Computed values

- CdHg<sub>3</sub>S<sub>2</sub>Se<sub>2</sub> (space group P3m1), pressurized to 8 GPa: PBEsol calculated VBM–CBM gap 0.00 eV